Simulation summary

We ran r2SCAN on hafnium replacing zirconium (Hf_Zr) (site 2 of 2) in Zr₄AuC₂As (P6̄m2) (1 of 16 replaced) and found that its density of states within about 0.4 eV of the Fermi level is 0.476 states/eV per atom.

We ran GW (G0W0@r2SCAN) on KCrC4H4O10 (C2/m) and found that its calculated widest gap near the Fermi level is 6.003 eV and its calculated gap between filled and empty levels is 6.003 eV.

When USiS (P4/nmm) is calculated with r2SCAN+SOC, the density of states within about 0.2 eV of the Fermi level is 0.614 states/eV per atom, the largest spin moment on one atom is 1.686 μB and the largest orbital moment on one atom, in size is 1.396 μB.

We ran r2SCAN on a neutral vacancy on the indium sublattice (V_In) in InGa₂P₃ (P4̄m2) (periodic cell with 24 atoms) (remark: doubtful: the moment doesn't fit the electron count, so bands are partly filled on this k-mesh) and found that its net spin moment of the cell is 1.466 μB and its largest spin moment on one atom is 0.241 μB.

When a (100) slab of CdHg₄S₂Se₃ (Imm2) (film 8.5 angstroms in thickness) is calculated with HSE06, the electron affinity is 4.50 eV.

We ran HSEsol on a (101) slab of Ba₃Ti₂O₆ (I4/mmm) (film 11.7 angstroms in thickness) and found that its density of states within about 0.2 eV of the Fermi level is 0.275 states/eV per atom.

When a (112̄0) slab of Li₄SrAs₂ (R3̄m) (film 10.9 angstroms in thickness) is calculated with HSE06, the ionization energy is 4.25 eV.

When selenium replacing phosphorus (Se_P) in Sc₆P₂S₃O (P1̄) (1 of 6 replaced) is calculated with HSE06, the density of states within about 0.4 eV of the Fermi level is 0.305 states/eV per atom.

When AgCuF₆ (R3̄) is calculated with PBEsol, the lattice constant a is 5.242 Å, the lattice constant c is 13.53 Å, the density is 4.415 g/cm³, the mean distance to the nearest neighbour is 1.900 Å and the shortest distance between two atoms is 1.880 Å.

When gallium replacing tin (Ga_Sn) (site 4 of 6) in Pd₆NiAu₂Sn₆ (P3m1) (1 of 18 replaced) is calculated with PBEsol (remark: doubtful), the substitution energy is -0.30 eV.

When CoRuNi₂Si₂ (Pmn2₁) is calculated with PBEsol, the net magnetic moment is 0.12 μB/atom.

When a (001) slab of CoNi₂ (~10 Å thick) is calculated with r2SCAN, the density of states within about 0.2 eV of the Fermi level is 0.943 states/eV per atom and the largest spin moment on one atom is 2.114 μB.